{"formula": "M-phase (P21/c) ZrO₂ (001) film with 6 layers of metal ions and vacuum on both sides", "case": "2×1, bare, 2 Nd for Zr and 1 O vacancy per cell (54 Å²), dopants in the cation layer just beneath the outermost one", "xc": "LDA on r²SCAN+rVV10 geometries", "remark": "not checked against measurements; includes a lasting rearrangement of the host", "solution energy (taking up hexagonal Nd2O3 and giving off monoclinic ZrO2) [eV per Nd]": -0.298, "change on doping in the vacuum-level step (face near the dopants minus far face) [eV]": -0.46}
{"formula": "added Co atom in a-Hf₂Si₂O₅N₂", "case": "total cell charge 0, mean over cells of the lowest-energy site", "xc": "DFT (r2SCAN)", "remark": "this method missed its lab check; a learned potential made the glass", "distance from Co to its nearest atom [Å]": 1.93}
{"formula": "polar orthorhombic (Pca21) Hf₀.₅Zr₀.₅O₂ with Al on 6.25% of the cation sites and H on 3.12% of the anion sites", "case": "mechanically free, single SQS configuration Hf₁₅Zr₁₅Al₂O₆₂H₂, uniform polarization flip, spacer layers turn polar and polar layers turn into spacers", "xc": "DFT (LDA)", "remark": "not checked against measurements; the saddle didn't fully converge", "switching barrier [meV per formula unit]": 50.5}
{"formula": "bixbyite-phase In₂O₃(111) after hydroxylation, with 3.4 OH/nm² in bridging positions", "case": "N atom (in C8H25HfN4; bonded to 2 C and Hf; one of 2 alike) of reacted Hf(NMe2)4 (turned into C8H25HfN4 (with H from the slab, on In and O)), at a coverage of 0.56/nm²", "xc": "r²SCAN on r²SCAN+rVV10 geometries", "remark": "other products may be lower", "Bader charge of N (ground state) [e]": -1.28, "Bader charge of N (with the core hole, counting its charge) [e]": -1.19, "adsorbate's gain of Bader electrons with the core hole (which overstates the charge transfer)": 0.19, "range of the initial-state N 1s shifts over the like atoms (highest less lowest) [eV]": 0.11}